{"compound": "Cs2SnPbCl6", "space_group": "P4/mmm, No. 123", "system": "(001) in-plane biaxial strain of +1%", "method": "PBEsol", "strain-induced change in total energy [meV atom⁻¹]": 0.954, "half-trace of the in-plane stress tensor (compression negative) [GPa]": 0.624}
{"compound": "Zn2Hg2S3Se", "space_group": "Pmm2, No. 25", "system": "uniaxial strain ∥ [100]: +0.8%", "method": "Stillinger-Weber (force field)", "strain-induced change in total energy [meV atom⁻¹]": 0.357, "uniaxial normal stress (compression negative) [GPa]": 0.624}
{"compound": "Ta2InSnS4", "space_group": "P-6m2, No. 187", "system": "uniaxial strain ∥ [0001]: +0.75%", "method": "PET-OMat-S (machine-learned potential)", "strain-induced change in total energy [meV atom⁻¹]": 0.462, "uniaxial normal stress (compression negative) [GPa]": 0.891}
{"compound": "InGaAl2O6", "space_group": "Cm", "system": "-3% biaxial strain in the (100) plane", "method": "PBE", "strain-induced change in total energy [meV atom⁻¹]": 17.33, "half-trace of the in-plane stress tensor (compression negative) [GPa]": -8.296}
{"compound": "ZrTiO4", "space_group": "Cmmm, No. 65", "system": "(100) in-plane biaxial strain of -1.6%", "method": "rigid-ion Morse (force field)", "strain-induced change in total energy [meV atom⁻¹]": 9.314, "half-trace of the in-plane stress tensor (compression negative) [GPa]": -8.260}
{"compound": "AgBiOTe", "space_group": "P4/nmm, No. 129", "system": "shear strain of +2.25% between the [100] and [001] directions", "method": "PBEsol", "strain-induced change in total energy [meV atom⁻¹]": 1.154, "shear stress τ [GPa]": 0.802}
{"compound": "HfTiN2", "space_group": "P4/mmm, No. 123", "system": "uniaxial strain ∥ [110]: -0.8%", "method": "PET-OMat-S (machine-learned potential)", "strain-induced change in total energy [meV atom⁻¹]": 1.037, "uniaxial normal stress (compression negative) [GPa]": -3.877}
{"compound": "CuPt-ordered Ga2PAs", "space_group": "R3m", "system": "+2% biaxial strain in the (0001) plane, other dimensions held", "method": "MACE-MPA-0 (machine-learned potential)", "strain-induced change in total energy [meV atom⁻¹]": 9.569, "half-trace of the in-plane stress tensor (compression negative) [GPa]": 3.279}
{"compound": "Sc3In2N5", "space_group": "I4/mmm", "system": "+2% biaxial strain in the (001) plane", "method": "MACE-MPA-0+D3(BJ) (machine-learned potential)", "strain-induced change in total energy [meV atom⁻¹]": 10.73, "half-trace of the in-plane stress tensor (compression negative) [GPa]": 6.964}
{"compound": "MgCdZn2O4", "space_group": "P3m1", "system": "+0.75% biaxial strain in the (0001) plane", "method": "MACE-MPA-0 (machine-learned potential)", "strain-induced change in total energy [meV atom⁻¹]": 0.769, "half-trace of the in-plane stress tensor (compression negative) [GPa]": 1.205}
{"compound": "In3AlN4", "space_group": "R3m, No. 160", "system": "(10-10) in-plane biaxial strain of -2%", "method": "SevenNet-0 (machine-learned potential)", "strain-induced change in total energy [meV atom⁻¹]": 8.991, "half-trace of the in-plane stress tensor (compression negative) [GPa]": -4.969}
{"compound": "HgZnCl4", "system": "sheet, +1.5% uniaxial strain in its plane, at right angles to a shortest lattice vector", "method": "PBE", "strain-induced change in total energy [meV atom⁻¹]": 0.417, "uniaxial stress (tension positive) [N/m]": 0.134}
{"compound": "GeSi2N4", "space_group": "P21/m", "system": "+0.8% uniaxial strain along [010]", "method": "PET-OMat-S+D3(BJ) (machine-learned potential)", "strain-induced change in total energy [meV atom⁻¹]": 0.939, "uniaxial normal stress (compression negative) [GPa]": 3.406}
{"compound": "Ti5NbN6", "space_group": "P-3m1, No. 164", "system": "uniaxial strain ∥ [1-100]: +1.5%", "method": "SevenNet-0 (machine-learned potential)", "strain-induced change in total energy [meV atom⁻¹]": 1.689, "uniaxial normal stress (compression negative) [GPa]": 3.676}
{"compound": "Ga3PSb2", "space_group": "P3m1, No. 156", "system": "uniaxial strain ∥ [11-20]: +1%", "method": "PET-OMAD-S (machine-learned potential)", "strain-induced change in total energy [meV atom⁻¹]": 0.557, "uniaxial normal stress (compression negative) [GPa]": 0.729}
{"compound": "eta2-AlCu", "system": "ε_biax = +2.4% in the (001) plane, all other strains zero", "method": "PET-OMat-S (machine-learned potential)", "strain-induced change in total energy [meV atom⁻¹]": 12.65, "half-trace of the in-plane stress tensor (compression negative) [GPa]": 5.636}
{"compound": "Ba2LaFe3O9", "space_group": "P-3m1, No. 164", "system": "uniaxial strain ∥ [11-20]: +2%", "method": "PET-OMat-S (machine-learned potential)", "strain-induced change in total energy [meV atom⁻¹]": 3.214, "uniaxial normal stress (compression negative) [GPa]": 3.999}
{"compound": "BiAlO3", "space_group": "R3m, No. 160", "system": "ε_biax = +2.4% in the (0001) plane, all other strains zero", "method": "revPBE", "strain-induced change in total energy [meV atom⁻¹]": 12.99, "half-trace of the in-plane stress tensor (compression negative) [GPa]": 6.937}
{"compound": "TiO2", "space_group": "Pnma, No. 62", "system": "(010) in-plane biaxial strain of +2%", "method": "Buckingham (force field)", "remark": "doubtful: it relaxed to a cell whose proportions differ from the given one's by over 8%", "strain-induced change in total energy [meV atom⁻¹]": 8.532, "half-trace of the in-plane stress tensor (compression negative) [GPa]": 4.049}
{"compound": "Fe2STe", "system": "freestanding sheet, uniaxially strained in-plane by +4.8%, normal to a shortest lattice vector", "method": "MACE-MPA-0 (machine-learned potential)", "strain-induced change in total energy [meV atom⁻¹]": 8.019, "uniaxial stress (tension positive) [N/m]": 1.567}
{"compound": "SnPbSi6", "space_group": "R3m", "system": "-1% biaxial strain in the (0001) plane", "method": "GFN1-xTB (tight binding)", "strain-induced change in total energy [meV atom⁻¹]": 1.911, "half-trace of the in-plane stress tensor (compression negative) [GPa]": -1.277}
{"compound": "In2TeSe", "system": "freestanding sheet, uniaxially strained in-plane by +1%, normal to a shortest lattice vector", "method": "r2SCAN", "strain-induced change in total energy [meV atom⁻¹]": 0.572, "uniaxial stress (tension positive) [N/m]": 0.478}
{"compound": "HgZnS2", "space_group": "P6_3mc, No. 186", "system": "shear strain of +4.5% between the [1-100] and [0001] directions", "method": "PET-MAD-S 1.6 (machine-learned potential)", "strain-induced change in total energy [meV atom⁻¹]": 2.620, "shear stress τ [GPa]": 0.806}
{"compound": "MgZn2O3", "space_group": "Cmc2_1, No. 36", "system": "(001) in-plane biaxial strain of +1.5%", "method": "PET-MAD-S 1.6 (machine-learned potential)", "strain-induced change in total energy [meV atom⁻¹]": 3.300, "half-trace of the in-plane stress tensor (compression negative) [GPa]": 2.921}